DFT results

bare Ru(0001) surface, reaction Hf(MeCp)2Me(OMe) → Hf(MeCp)2(OMe)* + Me* (Hf(MeCp)2Me(OMe) = methoxo(methyl)bis(methylcyclopentadienyl)hafnium) at a full inhibitor layer of 3-hexyne (bound by hexyne → C6H9* + ½ H2; 3.2 per nm²), less one molecule per cell,, 1.57 nm² supercell | rev-vdW-DF2//r2SCAN+rVV10 (remark: not checked against measurements; a product has no bond to the surface, and might desorb) | reaction energy (from the separated reactants to the adsorbed products): 0.27 eV
decomposition of adsorbed HCOOH to adsorbed HCO and adsorbed OH on Mo(110) with 8.9 preadsorbed Cl atoms per nm², surface cell area 1.12 nm² | r2SCAN+rVV10//rev-vdW-DF2 (remark: not checked against measurements; the layer rearranges into a higher form than its reference, and a lower one may exist) | reaction energy (each species adsorbed separately): -1.07 eV
NH₂* + O* → NH* + OH* on Al-terminated θ-CuAl₂(001) | optB88-vdW//rev-vdW-DF2 (remark: not checked against measurements) | reaction energy (each species adsorbed separately): 0.56 eV
bare W(110) surface, reaction [C2H5O]* + HfCl4 → Cl* + [C2H5O]HfCl3 at a full inhibitor layer of ethanol (bound by EtOH → C2H5O* + ½ H2; 6.7 per nm²), less one molecule per cell,, 1.48 nm² supercell | optB88-vdW//r2SCAN+rVV10 (remark: not checked against measurements; the reference layer relaxed to a lower form; the separated products may be too high) | reaction energy (from the separated reactants to the separated products): -0.28 eV
otherwise adsorbate-free Si(001)-(2×1), reaction H* + Br* → HBr(g) (recombinative desorption) at neighbouring atoms of two dimers in one row (Si-H and Ge-Br), 2.36 nm² surface cell | HSE06-D3(BJ)//r2SCAN+rVV10 (remark: not checked against measurements; a state with two lone dangling bonds may have a lower, spin-polarized form) | reaction energy (to the separated products): 2.28 eV
the reaction SiBr* + H* → HBr* + Si* on Si/Ti-terminated C54-TiSi2(131) (axes a < b < c) | RPBE//rev-vdW-DF2 (remark: not checked against measurements) | reaction energy (each species adsorbed separately): 0.57 eV
a-SiO₂ with a surface OH coverage of 4.1 per nm², reaction O-[C6H15Si]* + Hf(NMe2)4 → O-Hf(NMe2)3* + [C6H15Si]NMe2 (Hf(NMe2)4 = tetrakis(dimethylamido)hafnium) at a full inhibitor layer of butyl(dimethylamino)dimethylsilane (bound by SiMe2(nBu)(NMe2) + H* → SiC6H15* + C2H7N; 2.1 per nm²), 1.45 nm² supercell | HSE06-D3(BJ)//r2SCAN+rVV10 (remark: not checked against measurements; one patch of a glass that a learned potential made; the separated products may be too high; the slab has a lower form) | reaction energy (from the separated reactants to the separated products): 0.33 eV
loss of one H atom from adsorbed CH₂C(O)O to the Rh(111) surface, leaving CHC(O)O* and H* | optB88-vdW//rev-vdW-DF2 (remark: not checked against measurements) | reaction energy (each species adsorbed separately): 0.34 eV
the reaction CH3NH2* → CH3NH* + H* on Ru/Si-terminated CsCl-type RuSi(110) | RPBE//rev-vdW-DF2 (remark: not checked against measurements) | reaction energy (each species adsorbed separately): 0.60 eV
reaction Ti(CH3CH(CH3)O)3N* + H* → Ti(CH3CH(CH3)O)2N* + CH3CH(CH3)OH* on N/Ti-terminated TiN(100) | rev-vdW-DF2 (remark: this method puts whole depositions too far uphill) | reaction energy (each species adsorbed separately): 0.89 eV
C₂H₂* + O* → CHC* + OH* on Ir(111) | RPBE//rev-vdW-DF2 (remark: not checked against measurements) | reaction energy (each species adsorbed separately): 0.81 eV
the reaction Cu(acac)* → Cu(CH3C(O)CHC(CH2)O)* + H* on Cu(111), acac: acetylacetonate | rev-vdW-DF2 (remark: this method puts whole depositions too far uphill) | reaction energy (each species adsorbed separately): 0.59 eV
a-Al₂O₃ with a surface OH coverage of 7.2 per nm², reaction [C5H9O2]* + MoO2Cl2 → Cl* + [C5H9O2]MoO2Cl* at a full inhibitor layer of pivalic acid (bound by tBuCOOH + OH* → C5H9O2* + H2O; 3.6 per nm²), 1.11 nm² supercell | optB88-vdW//r2SCAN+rVV10 (remark: not checked against measurements; one patch of a glass that a learned potential made; the slab has a lower form) | reaction energy (from the separated reactants to the adsorbed products): 0.70 eV
reaction Mo((CH3)3CN)2(CH3NCH2)(N(CH3)2)* → Mo((CH3)3CN)2(N(CH3)2)* + CH3NCH2* on Si-terminated hexagonal MoSi2(10-11) | RPBE//rev-vdW-DF2 (remark: this method puts whole depositions too far uphill) | reaction energy (each species adsorbed separately): -1.45 eV
a-Si₃N₄ with 4.3 NH₂/nm² and 4.3 NH/nm², etch step (*N)2(*NH)Si(NH2) + HF(g) → (*N)2(*NH)SiF + NH3(g) (HF replacing NH2, with a neighbouring group of the surface as the proton's relay), four-coordinate Si site, Si-N = 1.71/1.71/1.81/1.85 Å in the initial state, 1.71 Å bond dissociates, 1.16 nm² periodic cell | RPBE//r2SCAN+rVV10 (remark: not checked against measurements; its edge-sharing tetrahedra may be unusually reactive; one patch of a glass that a learned potential made; one site of one small amorphous model; other bonds change too; the surface is metastable, as it has a lower form) | reaction energy (from the separated reactants to the separated products): -1.08 eV | reaction energy (from the separated reactants to the adsorbed products, before desorption): -1.05 eV | desorption energy of the gaseous product: -0.03 eV
NiAl(110) with a terrace Cl coverage of 6.5 nm⁻², etch step *AlCl2 + *Cl → AlCl3(g) (the Al is an adatom, and takes Cl from the terrace), 0.92 nm² surface cell | rev-vdW-DF2//r2SCAN+rVV10 (remark: not checked against measurements; another form of the site takes a further ligand with no barrier) | reaction energy (to the separated products): 1.41 eV | reaction energy (to the adsorbed products, before desorption): -0.14 eV | reaction energy (to the adsorbed product in its lowest form found): -0.58 eV
Cu2O(100) with 5.6 bridging OH per nm² (a model of copper's native oxide), reaction pyridine → C5H4N* + H* (by C-H scission), 1.43 nm² cell | rev-vdW-DF2//r2SCAN+rVV10 (remark: not checked against measurements) | reaction energy (from the separated reactants to the adsorbed products, with the surface annealed): -0.30 eV
reaction Al(CH3)* → Al* + CH3* on Al-terminated RuAl(100) | rev-vdW-DF2 (remark: this method puts whole depositions too far uphill) | reaction energy (each species adsorbed separately): -0.21 eV
bare Pt(111) surface, reaction Ru(tmm)(CO)3 → C7H5O3Ru* + H* (by C-H scission; Ru(tmm)(CO)3 = tricarbonyl(trimethylenemethane)ruthenium) at a full inhibitor layer of trimethoxy(propyl)silane (bound by Si(nPr)(OMe)3 → SiC6H15O3* + ½ H2; 1.8 per nm²), 1.67 nm² supercell | r2SCAN+rVV10 (remark: not checked against measurements) | reaction energy (from the separated reactants to the adsorbed products): 0.07 eV
the reaction TiCpCl3* + AlH3* → TiCpCl2* + AlH3Cl* on Al-terminated Al3Ti(110) | rev-vdW-DF2 (remark: this method puts whole depositions too far uphill) | reaction energy (each species adsorbed separately): -1.02 eV
(101̄0)-oriented AlN functionalized with a single NH₂ at every surface Al site and a single H at every surface N site, reaction N-AlEt2* + H → N-AlEt(CH2CH2)* + H2 (hydrogen abstraction by a radical; following N-H* + AlEt3 → N-AlEt2* + C2H6; the grafted Al is bonded to one N and one NH2 of the surface), 0.93 nm² supercell | rev-vdW-DF2//r2SCAN+rVV10 (remark: not checked against measurements) | reaction energy (from the separated reactants to the separated products): -0.56 eV | reaction energy (from the separated reactants to the adsorbed products, before desorption): -0.65 eV | desorption energy of the gaseous product: 0.08 eV
the reaction MoO(NH)* → MoON* + H* on Mo/N-terminated β-Mo2N(001) | rev-vdW-DF2 (remark: this method puts whole depositions too far uphill) | reaction energy (each species adsorbed separately): 0.56 eV
dissociation of adsorbed N(CH₃)₃ into adsorbed CH₃N(CH₂)CH₃ and H on the Al/Sc-terminated Al₃Sc(111) surface | optB88-vdW//rev-vdW-DF2 (remark: not checked against measurements) | reaction energy (each species adsorbed separately): 0.00 eV
the reaction CHCHNH* → CHCHN* + H* on Si-terminated NiSi2(111) | rev-vdW-DF2 (remark: not checked against measurements) | reaction energy (each species adsorbed separately): 0.59 eV
dissociation of adsorbed NH₃ into adsorbed NH₂ and H on the Ni/Si-terminated NiSi(111) surface | r2SCAN+rVV10//rev-vdW-DF2 (remark: not checked against measurements) | reaction energy (each species adsorbed separately): -0.56 eV
a-HfO₂ with a surface OH coverage of 6.7 per nm², reaction O-H* + HfCp(NMe2)3 → O-Hf(C5H5)(NMe2)2* + HNMe2 (HfCp(NMe2)3 = (cyclopentadienyl)tris(dimethylamido)hafnium) at a full inhibitor layer of butylamine (bound by BuNH2 + OH* → C4H10N* + H2O; 4.2 per nm²), 1.19 nm² supercell | optB88-vdW//r2SCAN+rVV10 (remark: not checked against measurements; a surface atom is drawn up, over an unknown barrier; one patch of a glass that a learned potential made; the separated products may be too high) | reaction energy (from the separated reactants to the separated products): 1.45 eV
CHCC* → CH* + C2* step on the Ni-terminated (100) facet of δ-Ni₂Si, indexed with b < a < c | rev-vdW-DF2 (remark: not checked against measurements) | reaction energy (each species adsorbed separately): 0.44 eV